TaFe$_2$S$_4$ (Cm), using the VFe$_2$S$_4$ cell parameters / r²SCAN (remark: doubtful: the cells may be in different spin or electronic states, so their differences needn't come from the stated change) / density of states within about 0.2 eV of the Fermi level 0.479 states/eV per atom